Computed values

Task: estimate the RPBE//r2SCAN+rVV10 result for the etch step SF6(g) → F (on 1 Ti) + SF5 (on 1 O) (SF6 breaking its S-F bond) on bare TiO2 anatase (101) (lateral cell area of 1.16 nm²) (remark: not checked against measurements).
Answer: adsorption energy before reaction (negative if bound) 0.23 eV and reaction energy (from the separated reactants to the product) -0.11 eV

Task: estimate the rev-vdW-DF2//r2SCAN+rVV10 result for the reaction OH* + aniline → NHPh* + H2O (surface group's replacement) on OH-terminated amorphous SiO2 (4.1 OH/nm²) (1.45 nm² slab cell) (remark: not checked against measurements; one patch of a glass that a learned potential made).
Answer: adsorption energy before reaction (negative if bound) -1.03 eV, reaction energy (from the separated reactants to the separated products) 0.33 eV, reaction energy (from the separated reactants to the separated products, at the best site found) 0.15 eV, reaction energy (from the separated reactants to the adsorbed products, before desorption) -0.11 eV and desorption energy of the gaseous product 0.44 eV

Task: estimate the HSE06-D3(BJ)//r2SCAN+rVV10 result for the etch step (*Si)SiCl3 + HCl(g) → *SiH + SiCl4(g) (HCl breaking the last Si-Si back bond; once the site has reacted with 2 Cl2; Ge in place of one of the site's Si neighbours) on Si(100)-(2×1):Cl with one Cl on each dimer atom (lateral cell area of 1.18 nm²) (remark: not checked against measurements; includes the strain of a crowded layer).
Answer: adsorption energy before reaction (negative if bound) -0.23 eV

Q: What does r2SCAN+rVV10 give for the reaction B2H6(g) → BH3* + BH3(g) (dissociative adsorption) at the two atoms of one dimer (bare Si and bare Si) on H-terminated Si(001)-(2×1) apart from the reaction site, with one Ga atom in the nearest equivalent top-layer site not bonded to the reaction site (Ga not H-terminated, 2.36 nm² slab cell) (remark: not checked against measurements)?
A: The adsorption energy before reaction (negative if bound) is -0.45 eV and the reaction energy (from the separated reactants to the separated products) is -0.16 eV.

Task: estimate the RPBE//r2SCAN+rVV10 result for the reaction SiH2Cl2(g) → SiHCl2* + H* (dissociative adsorption; SiHCl2 goes to the Ge rest atom and H to the Ge adatom) at an adatom and the nearest rest atom (bare Ge and bare Ge) on clean adatom-covered Ge(111)-(2×2) surface (1.66 nm² slab cell) (remark: not checked against measurements).
Answer: adsorption energy before reaction (negative if bound) 0.19 eV, reaction energy (from the separated reactants to the product) 0.69 eV and reaction energy (from the separated reactants to the product, at the best site found) -0.32 eV

Q: What does HSE06-D3(BJ)//r2SCAN+rVV10 give for the reaction O-Hf(NEtMe)3* + H2O → O-Hf(NEtMe)2(OH)* + HNEtMe (co-reactant's ligand exchange; following O-H* + Hf(NEtMe)4 → O-Hf(NEtMe)3* + HNEtMe; the grafted Hf is bonded to one O and two OH of the surface) on OH-terminated α-Al2O3(0001) with a bridging-OH coverage of 15.3 per nm² (1.37 nm² slab cell) (remark: not checked against measurements)?
A: The adsorption energy before reaction (negative if bound) is -0.62 eV, the reaction energy (from the separated reactants to the separated products) is -0.66 eV, the reaction energy (from the separated reactants to the separated products, at the best site found) is -0.76 eV, the reaction energy (from the separated reactants to the adsorbed products, before desorption) is -1.24 eV and the desorption energy of the gaseous product is 0.58 eV.

Q: What does RPBE//r2SCAN+rVV10 give for the reaction H2(g) + Cl* → H* + HCl(g) (exchange with a surface group; the two bonds swap partners) at a surface Si atom on Si(001)-(2×1)-Cl surface, one Ge atom located just below the surface reaction site (2.36 nm² slab cell) (remark: not checked against measurements)?
A: The adsorption energy before reaction (negative if bound) is 0.01 eV, the reaction energy (from the separated reactants to the separated products) is 0.51 eV, the reaction energy (from the separated reactants to the adsorbed products, before desorption) is 0.55 eV and the desorption energy of the gaseous product is -0.04 eV.

Q: What does rev-vdW-DF2//r2SCAN+rVV10 give for the reaction SiHCl3(g) → SiHCl2* + Cl* (dissociative adsorption) at two neighbouring top atoms (bare C and bare C) on 4H-SiC(000-1) with H on all other sites (0.98 nm² slab cell) (remark: not checked against measurements)?
A: The adsorption energy before reaction (negative if bound) is -0.38 eV and the reaction energy (from the separated reactants to the product) is -2.93 eV.